Simulation summary

According to PBEsol ΔSCF on r2SCAN+rVV10 geometries, a C atom (in C6H18N3Ti; bonded to 3 H and N; one of 6 alike) of the adsorbed product of the step Ti(NMe2)4 → Ti(NMe2)3* + NMe2* on pristine Ni(111) (coverage 1.20 per nm²) (remark: its lab check passed, but had no case like this; the product may have lower forms; the hole is probably overscreened in this small cell; a charge-transfer final state, so the main line may lie higher) has a C 1s binding energy (referenced to the Fermi level, calibrated to one measured line) of 285.93 eV.
At the RPBE ΔSCF on r2SCAN+rVV10 geometries level, a C atom (bonded to H, O and 2 C) of intact adsorbed AlMe2(OiPr) on bare Cu(111) (coverage 0.67 per nm²) (remark: its lab check passed, but had no case like this) shows a C 1s binding energy (referenced to the Fermi level, calibrated to one measured line) of 286.12 eV.
According to PBEsol ΔSCF on r2SCAN+rVV10 geometries, a C atom (bonded to H, 2 C and Ru; one of 4 alike) of intact adsorbed Ru(EtCp)2 on pristine W(110) (coverage 0.88 per nm²) (remark: its lab check passed, but had no case like this; partly dissociated, with a bond stretched by over 18%; a charge-transfer final state, so the main line may lie higher) has a C 1s binding energy (referenced to the Fermi level, calibrated to one measured line) of 284.68 eV.
According to PBEsol ΔSCF on r2SCAN+rVV10 geometries, a C atom (in CH3O; bonded to 3 H and O) of the adsorbed product of the step MeOH → OMe* + H* (MeOH dissociates at a bond to H) on clean Ge(100)-p(2×2) with buckled dimers (coverage 0.78 per nm²) (remark: the product may have lower forms) has a C 1s binding energy (referenced to the vacuum level of the adsorbate-free surface, calibrated to one measured line) of 290.51 eV.
At the PBEsol ΔSCF on r2SCAN+rVV10 geometries level, a C atom (bonded to 3 H and C) of intact adsorbed HNEtMe on pristine Rh(111) (coverage 1.01 per nm²) (remark: its lab check passed, but had no case like this) shows a C 1s binding energy (referenced to the Fermi level, calibrated to one measured line) of 284.50 eV.
According to HSE06 ΔSCF on r2SCAN+rVV10 geometries, a C atom (in C8H17FeN2; bonded to 3 H and C; C-C 1.53 Å; one of 4 alike) of the adsorbed product of the step O-H* + Fe(iPr-amd)2 → O-Fe(iPr-amd)* + HiPr-amd (iPr-amd = N,N'-diisopropylacetamidinato) on α-cristobalite SiO2(101) with 4.9 single silanols per nm² (coverage 0.61 per nm²) (remark: its lab check passed, but had no case like this; the product may have lower forms; less sure, as electrons probably drifted into a level that the hole pulls down) has a C 1s binding energy (referenced to the vacuum level of the adsorbate-free surface, calibrated to one measured line) of 289.97 eV.
At the PBEsol ΔSCF on r2SCAN+rVV10 geometries level, a C atom (bonded to O and Ru; one of 2 alike) of intact adsorbed RuCpEt(CO)2 on hydroxylated monoclinic HfO2(-111) surface (2.3 terminal OH/nm², 2.3 bridging OH/nm²) (coverage 0.76 per nm²) (remark: its lab check passed, but had no case like this) shows a C 1s binding energy (referenced to the vacuum level of the adsorbate-free surface, calibrated to one measured line) of 292.59 eV.
According to r2SCAN ΔSCF on r2SCAN+rVV10 geometries, a C atom (in C3H7O; bonded to H, O and 2 C) of reacted acetone (turned into C3H7O (with H from the slab, on Si)) on fully H-covered Si(111) (one terminal H per top Si) (coverage 0.87 per nm²) (remark: other products may be lower) has a C 1s binding energy (referenced to the vacuum level of the adsorbate-free surface, calibrated to one measured line) of 290.97 eV.